Calculated properties

When a (31$\bar{1}$)-oriented Cu$_4$Ni$_3$Zn surface in No. 12 is calculated with DFT-r2SCAN (remark: on (31−1), next to Ni), the dissociation barrier of adsorbed H$_2$ (r2SCAN) is 0.01 eV and the H$_2$ dissociation TS energy (r2SCAN) is -0.46 eV.
We ran DFT-r2SCAN on a (01$\bar{1}$2)-oriented rhombohedral indium(III) oxide surface (remark: on (01−12), nearest to In and O) and found that its dissociation barrier of adsorbed H$_2$ (r2SCAN) is 0.31 eV, its r2SCAN activation energy for H$_2$ dissociation from the gas phase is 0.19 eV and its H$_2$ dissociation TS energy (r2SCAN) is 0.19 eV.
When the (110) surface of Ca4ZnIn3 in P4/mmm is calculated with DFT-r2SCAN (remark: on (110), nearest to Ca), the dissociation barrier of adsorbed H$_2$ (r2SCAN) is 0.10 eV, the r2SCAN activation energy for H$_2$ dissociation from the gas phase is 0.039 eV and the H$_2$ dissociation TS energy (r2SCAN) is 0.04 eV.
We ran DFT-r2SCAN on a (100)-oriented LiO$_3$Sc$_2$ surface in No. 65 (remark: on (100), next to Sc) and found that its dissociation barrier of adsorbed H$_2$ (r2SCAN) is 0.19 eV, its r2SCAN activation energy for H$_2$ dissociation from the gas phase is 0.062 eV, its r2SCAN dissociative adsorption energy of H$_2$ (adjacent fragments) is -1.27 eV and its H$_2$ dissociation TS energy (r2SCAN) is 0.06 eV.
When a (10$\bar{1}$)-oriented AsCoZr$_2$ surface in No. 11 is calculated with DFT-r2SCAN (remark: on (10−1), nearest to Zr), the dissociation barrier of adsorbed H$_2$ (r2SCAN) is 0.06 eV and the H$_2$ dissociation TS energy (r2SCAN) is -0.21 eV.
When the (10-12) surface of LaAlSi2 in P-3m1 is calculated with DFT-r2SCAN (remark: on (10−12), next to La and Si), the dissociation barrier of adsorbed H$_2$ (r2SCAN) is 0.76 eV, the r2SCAN activation energy for H$_2$ dissociation from the gas phase is 0.611 eV, the r2SCAN dissociative adsorption energy of H$_2$ (adjacent fragments) is 0.28 eV and the H$_2$ dissociation TS energy (r2SCAN) is 0.61 eV.
We ran DFT-r2SCAN on a (11$\bar{2}$1)-oriented Cu$_4$Si$_2$Zr$_3$ surface in No. 189 (remark: on the Cu side of (11−21), next to Zr) and found that its dissociation barrier of adsorbed H$_2$ (r2SCAN) is 0.05 eV and its H$_2$ dissociation TS energy (r2SCAN) is -0.41 eV.
When the (130) surface of Zr4GaN2 in Cmcm is calculated with DFT-r2SCAN (remark: on (130), next to Zr), the dissociation barrier of adsorbed H$_2$ (r2SCAN) is 0.22 eV and the H$_2$ dissociation TS energy (r2SCAN) is -0.17 eV.